DFT results

Co23 Zr6 (Fm-3m, cubic) | DFT-r2SCAN | saturation magnetization 1.02 T | spin polarization of the density of states at the Fermi level -23 %